Simulation summary

Crystal & Symmetry & System & Method & Remark & Result & lab value \\
\hline
1T-titanium ditelluride & P-3m1, No. 164 & Ti-site Nb (Nb$_{\mathrm{Ti}}$), 1 of 9 replaced & LDA & doubtful: it includes the strain energy of another functional's geometry & substitution energy 0.92 eV & - \\
Co3NiCu2 & P-6m2 & (11-20) surface, 3.7 Å film & HSE06 & doubtful: the run may have ended in a false, metastable or unconverged electronic or spin state & largest single-site spin moment (m$_{max}$) 2.278 Bohr magnetons & - \\
Ni$_2$SrZn$_3$ & P6/mmm, No. 191 & Ni-site Pd (Pd$_{\mathrm{Ni}}$), 1 of 12 replaced & PBEsol & - & substitution energy -0.79 eV & - \\
NTaW & P31m, No. 157 & - & MACE-MPA-0 (machine-learned potential) & without LO-TO splitting & top zone-centre optical mode 446 cm^-1 & - \\
(010)-oriented Cu$_2$Rb$_2$S$_4$Zr surface & C2/m, No. 12 & thickness t = 5.7 Å & LDA & - & VBM depth below vacuum 3.34 eV & - \\
Ag$_2$NiPd$_3$V$_6$ & C2/m, No. 12 & - & r2SCAN+rVV10 & - & volume 13.8 Å³/atom & - \\
ordered In$_{0.25}$Ga$_{0.375}$Al$_{0.375}$N & R3m, No. 160 & N-site As (As$_{\mathrm{N}}$) (site 1 of 8), As doping level: 3.12% & HSE06 & - & computed largest spacing between adjacent energy levels near the Fermi level 0.955 eV; computed E$_{gap}$ (HOMO-LUMO) 0.955 eV & - \\
InIrO$_4$ & P2/c, No. 13 & - & HISS & doubtful: a missing or small moment may come from starting with too little spin, or none & average DOS within approximately ±0.4 eV of the Fermi level 0.018 states/eV per atom & - \\
(010)-oriented CoTi surface & Pnma, No. 62 & thickness t = 8.1 Å & HSE06 & - & computed band gap 0.00 eV & bulk CoTi (Pm-3m): band gap = 0 eV (a metal, no gap) \\
(010)-oriented AsBa$_2$OPZn$_2$ surface & Cm, No. 8 & thickness t = 8.1 Å & GAM & - & VBM depth below vacuum 3.67 eV & - \\
Sn3O4 & P21/c & sheet, 2 layers & rev-vdW-DF2 & - & harmonic average of the effective mass of holes over crystal directions 0.860 m0 & - \\
Ag$_6$As$_5$Ba$_2$ & I4/mmm, No. 139 & - & HSE06 & - & average DOS within approximately ±0.4 eV of the Fermi level 0.179 states/eV per atom & - \\